Nb2 Si1 Te4 (P2/m, monoclinic) / r2SCAN+rVV10 / DOS-weighted average of E − E_F over occupied Te 5p states -3.16 eV
Pd1 Sn1 Te3 (P2_1/m, monoclinic) / r2SCAN+rVV10 / DOS-weighted average of E − E_F over occupied Te 5s states -11.60 eV / n(Te 5p) per atom summed over filled states 4.2 / DOS-weighted average of E − E_F over occupied Te 5p states -3.17 eV
AuSnGeTe3 (P21/m) / r2SCAN+rVV10 / DOS-weighted average of E − E_F over occupied Ge 4s states -7.55 eV / n(Ge 4p) per atom summed over filled states 2.2 / n(Te 5s) per atom summed over filled states 1.8 / DOS-weighted average of E − E_F over occupied Te 5s states -11.32 eV / n(Te 5p) per atom summed over filled states 4.2 / DOS-weighted average of E − E_F over occupied Te 5p states -2.88 eV
AcHI (R-3m) / r2SCAN+rVV10 / DOS-weighted average of E − E_F over occupied I 5p states -4.70 eV
C3 Cr2 Gd2 (C2/m, monoclinic) / r²SCAN / DOS-weighted average of E − E_F over occupied C 2p states -3.53 eV
La6 P2 Se3 Si1 (C2/m, monoclinic) / r2SCAN+rVV10 / DOS-weighted average of E − E_F over occupied P 3p states -2.52 eV / n(Se 4p) per atom summed over filled states 4.5 / DOS-weighted average of E − E_F over occupied Se 4p states -3.99 eV
S1 Se2 Sn2 (Immm, orthorhombic) / r2SCAN+rVV10 / DOS-weighted average of E − E_F over occupied S 3p states -3.33 eV
As3 Bi1 La6 Te2 (C2/m, monoclinic) / r2SCAN+rVV10 / DOS-weighted average of E − E_F over occupied Te 5s states -11.89 eV / n(Te 5p) per atom summed over filled states 4.4 / DOS-weighted average of E − E_F over occupied Te 5p states -3.61 eV
Ca2 La1 Sb2 (P-3m1, trigonal) / r2SCAN+rVV10 / DOS-weighted average of E − E_F over occupied Sb 5p states -2.69 eV
Cr1 Cu2 Se4 Tl2 (C2/m, monoclinic) / r²SCAN / DOS-weighted average of E − E_F over occupied Cr 3d states -2.15 eV / n(Se 4p) per atom summed over filled states 4.7 / DOS-weighted average of E − E_F over occupied Se 4p states -2.94 eV
AgBi2Se4 (C2/m) / r2SCAN+rVV10 / DOS-weighted average of E − E_F over occupied Se 4p states -2.41 eV
Hf4SnC2Te (P-6m2) / r²SCAN / DOS-weighted average of E − E_F over occupied C 2p states -3.92 eV / n(Te 5s) per atom summed over filled states 1.6 / DOS-weighted average of E − E_F over occupied Te 5s states -12.87 eV / n(Te 5p) per atom summed over filled states 4.3 / DOS-weighted average of E − E_F over occupied Te 5p states -4.54 eV
Co1 In1 Sb1 (F-43m, cubic) / r²SCAN / DOS-weighted average of E − E_F over occupied Sb 5s states -9.78 eV / n(Sb 5p) per atom summed over filled states 3.3 / DOS-weighted average of E − E_F over occupied Sb 5p states -3.86 eV
As1 Ga1 Ge1 Sr2 (P2_1/m, monoclinic) / r2SCAN+rVV10 / DOS-weighted average of E − E_F over occupied Ge 4p states -1.86 eV / n(As 4s) per atom summed over filled states 1.6 / DOS-weighted average of E − E_F over occupied As 4s states -10.49 eV / n(As 4p) per atom summed over filled states 4.5 / DOS-weighted average of E − E_F over occupied As 4p states -2.13 eV
SnMo6Se8 Chevrel phase / r²SCAN / DOS-weighted average of E − E_F over occupied Se 4p states -3.33 eV
S2 Se1 Tl4 (Cmcm, orthorhombic) / r2SCAN+rVV10 / DOS-weighted average of E − E_F over occupied S 3p states -2.72 eV
Co1 Fe1 Np1 P2 (I-4m2, tetragonal) / r²SCAN / DOS-weighted average of E − E_F over occupied Co 3d states -2.50 eV / n(P 3p) per atom summed over filled states 3.5 / DOS-weighted average of E − E_F over occupied P 3p states -4.88 eV
C2 Cr2 La1 (Fddd, orthorhombic) / r²SCAN / DOS-weighted average of E − E_F over occupied C 2p states -3.54 eV
As1 La1 Ni1 Pd1 Sb1 (P4/nmm, tetragonal) / r²SCAN / DOS-weighted average of E − E_F over occupied Pd 4d states -3.16 eV / n(Sb 5s) per atom summed over filled states 1.6 / DOS-weighted average of E − E_F over occupied Sb 5s states -10.02 eV / n(Sb 5p) per atom summed over filled states 3.4 / DOS-weighted average of E − E_F over occupied Sb 5p states -4.07 eV / n(As 4s) per atom summed over filled states 1.6
Au2 Na1 Te2 Tl1 (P-3m1, trigonal) / r2SCAN+rVV10 / DOS-weighted average of E − E_F over occupied Te 5s states -12.07 eV / n(Te 5p) per atom summed over filled states 4.6 / DOS-weighted average of E − E_F over occupied Te 5p states -3.46 eV
S2 Se4 Ta2 Ti1 (P3m1, trigonal) / r2SCAN+rVV10 / DOS-weighted average of E − E_F over occupied S 3p states -3.06 eV
Cl6 Cu2 In1 (C2/c, monoclinic) / r2SCAN+U+rVV10 / DOS-weighted average of E − E_F over occupied Cl 3p states -2.88 eV
Hf2 Sb1 Se2 (R-3m, rhombohedral) / r2SCAN+rVV10 / DOS-weighted average of E − E_F over occupied Se 4p states -3.97 eV
Ag1 Bi2 Se4 Sn1 (P2/m, monoclinic) / r2SCAN+rVV10 / DOS-weighted average of E − E_F over occupied Sn 5s states -6.74 eV / n(Sn 5p) per atom summed over filled states 1.9 / n(Se 4p) per atom summed over filled states 4.5 / DOS-weighted average of E − E_F over occupied Se 4p states -3.95 eV